Crystal & Space group & System & measured & Method & Remark & Result \\
\hline
CaIr2B2 & - & (010) film, about 9 Å thick, with Mg for the outermost Ca & - & GGA-PBEsol & - & density of states within about 0.2 eV of the Fermi level 0.377 states/eV per atom \\
rock-salt TiN & Fm-3m & - & Poisson's ratio 0.25, longitudinal speed of sound 9.4 km/s (Brillouin scattering), transverse speed of sound 5.72 km/s (Brillouin scattering), Debye temperature 636 K (B1, calorimetric, computed per mole of metal atoms only, low-temperature specific heat) & r²SCAN & - & Poisson's ratio (Hill average) 0.226; longitudinal speed of sound in a polycrystal 10.19 km/s; transverse speed of sound in a polycrystal 6.068 km/s; elastic Debye temperature 943.5 K \\
ScLuO$_3$ & #62 & (100) face, 8.4 Å film & - & HSE & - & electron affinity 2.3 eV \\
Zn$_2$Sr$_2$As$_3$ & #12 & Ag on the Zn site (Ag$_\text{Zn}$) (site 1 of 2), 1 in 12 & - & SG4 & doubtful: it includes the strain energy of another functional's geometry & substitution energy 0.5 eV \\
FeHf$_6$Te$_2$ & #157 & Cl on the Te site (Cl$_\text{Te}$), 1 in 6 & - & vdW-DF3-opt2 & doubtful: it includes the strain energy of another functional's geometry & substitution energy 1.0 eV \\
IrMg$_3$Ca$_2$ & #194 & (10$\bar{1}$0) face, 15.3 Å film & - & HSE & - & density of states within about 0.2 eV of the Fermi level 0.504 states/eV per atom \\
Sn$_5$MgTe$_6$ & #12 & Bi on the Sn site (Bi$_\text{Sn}$) (site 2 of 3), 1 in 15 & - & mBJ & - & calculated widest gap near the Fermi level 0.413 eV; calculated gap between filled and empty levels 0.000 eV \\
α-GaN & - & Te on the Ga site (Te$_\text{Ga}$), 1 in 18 & - & HSE & doubtful: it includes the strain energy of another functional's geometry & substitution energy 7.5 eV \\
AlV$_8$Ge$_2$ & #12 & - & - & MACE-MPA-0 (machine-learned potential) & - & shear modulus (Hill average) 67.18 GPa; Young's modulus (Hill average) 178.2 GPa; Poisson's ratio (Hill average) 0.326; longitudinal speed of sound in a polycrystal 6.373 km/s; transverse speed of sound in a polycrystal 3.236 km/s; elastic Debye temperature 451.9 K \\
In$_2$Mg$_4$N & #141 & neutral N vacancy defect (Vac$_\text{N}$), 28-atom cell, from the pure elements & - & r²SCAN & - & formation energy 2.4 eV \\
CdCu$_2$SiS$_2$Se$_2$ & #42 & I on the Se site (I$_\text{Se}$), 1 in 8 & - & r²SCAN & - & substitution energy 2.1 eV \\
W$_3$V$_2$CN$_4$ & #156 & neutral vanadium antisite on the W site (site 3 of 3), 40-atom cell & - & r²SCAN & doubtful: the average over energy may be far from the value at the Fermi level itself, and can even change the other way & density of states within about 0.4 eV of the Fermi level 0.376 states/eV per atom \\
Ni$_4$PtMn & #10 & - & - & PET-OMat-S (machine-learned potential) & - & volume 12 Å³/atom \\
Cu$_8$Fe & #139 & (001) face, 5.3 Å film & - & HSE & not the ground state & work function 4.4 eV \\
AlIr$_5$Mg$_2$B$_2$ & #127 & - & - & r²SCAN+SOC & - & density of states within about 0.4 eV of the Fermi level 0.285 states/eV per atom \\
MoPt & Pmma & (110) surface, 4.6 Å film & - & LDA & - & density of states within about 0.2 eV of the Fermi level 1.055 states/eV per atom \\